Calculated properties

Q: What does vdW-DF give for Cu2AlNi in I-4m2, #119?
A: The E_form is -0.25 eV per atom.

Task: estimate the DFT (r2SCAN) result for Fe4GaZn in P-1.
Answer: DOS near E_F (about ±0.4 eV) 0.401 states/eV per atom, spin polarization P close to the Fermi level -17.37 %, maximum phonon frequency at Γ (simulation cell) 285.3 cm^-1 and largest single-site spin moment (m_max) 2.604 μB

Q: What does DFT (PBEsol) give for Sr2In2O5 in P4/mmm (remark: without LO-TO splitting)?
A: The highest phonon wavenumber at q = 0 (without LO–TO splitting) is 716 cm^-1.

Q: What does DFT (PBEsol) give for WTa3 in P4/mmm, #123?
A: The elastic Debye temperature θ_D is 266.3 K.

Q: What does PET-OMAD-S (machine-learned potential) give for Zr2PtPdSi2 in P-6m2?
A: The E_form is -0.97 eV per atom.

In the lab, AgAlTe2 (chalcopyrite, I-42d) at ambient pressure shows a band gap of 2.27 eV (300 K).
Task: estimate the WC result for AgAlTe2 (silver aluminum ditelluride) in I-42d, #122 (at 4 GPa).
Answer: theoretical minimum direct band gap 1.395 eV

When unstrained Y2GeO5 (phase not stated) is measured, the refractive index is 1.848.
Q: What does DFT (PBEsol) give for Y2GeO5 in Cmc21 (+2% biaxial strain in the (001) plane)?
A: The frequency of the lowest Γ-point optical mode (negative values denote imaginary frequencies) is 86.33 cm^-1, the ε_∞ (isotropic average) is 4.054 and the directionally averaged long-wavelength refractive index is 2.014.

Q: What does MACE-MPA-0+D3(BJ) (machine-learned potential) give for BiInO3 (bismuth indate) in R3c, #161?
A: The E_form is -1.63 eV per atom.